{"formula": "the aqueous cleavage of the Si-O bond of SiH3-OH by F⁻", "case": "3 further explicit waters, etchant at 1 mol/L, associative path", "xc": "r2SCAN-D4/SMD//B3LYP-D4", "remark": "this method missed its lab check; the change with temperature is unreliable; rough, as its top isn't a saddle", "log10(k_Eyring/s⁻¹) per bond at 80 °C with 1 mol/L etchant": 0.4}
{"formula": "an O vacancy near the interface of ZrO2/SiO2 on Si(001)", "case": "2.7 Å into the amorphous SiO2 from interface 3, the second interface of SiO2 with ZrO2, at a site bonded to 1 Si + 1 Zr", "xc": "DFT-HSE06", "remark": "one site in one model", "total spin magnetization in charge state +2 [μB]": 0.00, "shortest distance between neighbouring atoms across the vacancy, Si-Zr, charge state +2 [Å]": 3.98}
{"formula": "clean (10-10) face of beta-Si3N4", "case": "etch step HF(g) → F (on 1 Si) + H (on 1 N), with the surface's N-Si parted (HF splitting its H-F bond, starting over Si and N), 1.32 nm² surface cell", "xc": "HSE06-D3(BJ)//r2SCAN+rVV10", "remark": "not checked against measurements; other bonds change too", "energy of the same dissociation relative to the separated reactants, product in its lowest-energy structure found even if bonded otherwise than in the equation [eV]": -4.68}
{"formula": "CH2 on trimethylsilylated α-cristobalite SiO2(101) (2.4 OSiMe3 and 2.4 OH per nm²)", "case": "coverage 0.61 per nm², reacted: C2H5 (with CH3 from the surface, on Si)", "xc": "HSE06-D3//r2SCAN+rVV10", "remark": "not checked against measurements; one of several forms of this termination; other products may be lower", "adsorption energy of the reacted state relative to the gas-phase molecule (negative if exothermic) [eV]": -4.42}
{"formula": "amorphous In-Zn oxide (In:Zn = 1:2)", "case": "O atom (neighbours Zn at 1.98 Å (which has 4 O), Zn at 1.99 Å (4 O), Zn at 2.02 Å (4 O), In at 2.15 Å (5 O)), defect-free, quenched sample 4", "xc": "HSE06 ΔSCF on r2SCAN geometries", "remark": "not checked against measurements; a learned potential made the glass", "oxygen 1s core-level binding energy minus its mean value in the film without defects [eV]": 0.47}
{"formula": "monoclinic HfO2(-111) hydroxylated to 2.3 bridged and 2.3 terminal OH groups/nm²", "case": "surface Hf atom (bonded to 6 O, and to O of the adsorbate; 1.5 Å below the adsorbate-free surface's top heavy atom; one of 2 alike) beside intact adsorbed Hf(OtBu)4, adsorbed at a surface density of 0.57 × 10¹⁴ per cm²", "xc": "r2SCAN ΔSCF on r2SCAN+rVV10 geometries", "remark": "its lab check passed, but had no case like this; less sure for a transition metal in a compound", "Hf 4f7/2 chemical shift referenced to the substrate's own Hf 4f7/2 line [eV]": -0.01, "Hf 4f7/2 initial-state shift vs. the substrate line [eV]": -0.07, "screening component of the substrate-referenced hafnium 4f7/2 binding-energy shift [eV]": 0.06}
{"formula": "a-In-Ga-O (cation ratio In:Ga = 3:1)", "case": "O atom (bonded to 3 In at 2.06 to 2.17 Å), defect-free, melt-quenched sample 8", "xc": "LAK on r2SCAN geometries", "remark": "such values missed their lab check; a learned potential made the glass", "C_Q(¹⁷O) [MHz]": -3.03}
{"formula": "titanium disilicide", "sg": "#63", "case": "V_Ti–N complex", "xc": "RPBE on rescaled r2SCAN geometries", "remark": "not checked against measurements", "log₁₀ c_v for 50% N trapping at 100 °C (c_v in vacancies per host atom)": -13.7, "log₁₀ c_v for 50% N trapping at 400 °C (c_v in vacancies per host atom)": -7.9, "log₁₀ c_v for 50% N trapping at 800 °C (c_v in vacancies per host atom)": -5.3}
{"formula": "the reaction C2H6* → C2H5* + H* on Al-terminated D023-ZrAl3(110)", "xc": "harmonic transition-state theory on r2SCAN+rVV10//rev-vdW-DF2", "remark": "the same calculation in rev-vdW-DF2 missed its lab check on barriers", "log10 of the forward rate constant in s⁻¹ at 200 °C": -1.6, "log10 of the forward rate constant in s⁻¹ at 300 °C": 0.6, "log10 of the forward rate constant in s⁻¹ at 400 °C": 2.2, "log10 of the site-normalized backward rate constant in s⁻¹ at unit coverages, 300 °C": 2.5, "log₁₀ of the surface reaction probability per collision from the gas phase at 300 °C": -11.4}
{"formula": "bare cubic TaN(100), distorted", "case": "Pt atom (bonded to 4 C, and to Ta of the surface) of intact adsorbed Pt(MeCp)Me3, coverage 0.65 per nm²", "xc": "r2SCAN ΔSCF on r2SCAN+rVV10 geometries", "remark": "not checked against measurements; the thin slab distorts; the surface is metastable, as it has a lower form; partly dissociated, with a bond stretched by over 18%; the slab is probably too thin, so it may be 0.4 eV off; less sure for a transition metal in a compound", "core-level Pt 4f7/2 binding-energy shift (relative to Pt bonded to 8 C in gaseous Pt(MeCp)Me3, after adding the adsorbate-free surface's work function) [eV]": -2.60, "initial-state part of the Pt 4f7/2 shift (relative to Pt bonded to 8 C in gaseous Pt(MeCp)Me3, after adding the adsorbate-free surface's work function) [eV]": -0.43, "final-state (screening) part of the Pt 4f7/2 shift (relative to Pt bonded to 8 C in gaseous Pt(MeCp)Me3, after adding the adsorbate-free surface's work function) [eV]": -2.17}
{"formula": "hexagonal La2O3", "sg": "P-3m1", "case": "Al on La's site next to a vacancy of O, charge -2, spin 1, on the O site with 4 La at a mean 2.39 Å, about C1 symmetry, nucleus: Al with 3 O at 1.83 to 1.86 Å, part of the defect, 3.91 Å from the atom with the most spin", "xc": "PBEsol on HSE06 geometries", "remark": "the ground state is unsure; probably depends on the cell's size", "²⁷Al nuclear quadrupole coupling constant (NQCC) [MHz]": 7.71, "Voronoi atomic spin population ρ [electrons]": -0.001}
{"formula": "a-In-Zn-O (cation ratio In:Zn = 1:1)", "case": "In atom (neighbours O at 1.99, 2.03, 2.10 and 2.12 Å; nearest metal Zn at 2.88 Å; 2.44 Å from the defect) at an O vacancy (charge +2; the missing O was bonded to 2 In and 2 Zn; nearest metals In at 2.4 Å, In at 2.7 Å, Zn at 2.7 Å, Zn at 2.7 Å and Zn at 2.7 Å)", "xc": "LAK ΔSCF on r2SCAN geometries", "remark": "not checked against measurements; a learned potential made the glass; without the cell's charged background, about 0.2 eV higher per unit of positive charge", "indium 3d core-level binding energy minus its mean value in the film without defects [eV]": 0.50}